crystal; case; method; remark; result
appearance of H⁺ from gaseous HCO under electron impact (co-products: CO + 2 e⁻); -; ωB97M-V//ωB97X-D3(BJ); not checked against measurements; thermochemical threshold at 0 K 14.07 eV
bare Cu(111) slab; "Cl atom (in CCl2; bonded to C, and to Cu of the surface; one of 2 alike) of reacted CCl4 (split into CCl2 (on Cu) and 2 × Cl (on Cu)), areal coverage of 1.14 per square nanometer"; r2SCAN+rVV10; other products may be lower; "d_Cl-C 1.74 Å; adsorbate–surface Cl–Cu bond length 2.47 Å; z coordinate relative to the highest non-hydrogen atom of the slab without adsorbate 2.5 Å"
the gas-phase dissociative ionization e⁻ + SiH2Et2 → SiHEt2 + H⁺ + 2 e⁻; -; B2GP-PLYP-D3(BJ)//ωB97X-D3(BJ); not checked against measurements; thermochemical threshold at 0 K 17.45 eV
the reaction CH2CH* → C2H2* + H* on Mo(110); -; rev-vdW-DF2; not checked against measurements; ΔEr (each adsorbed species calculated separately) -1.13 eV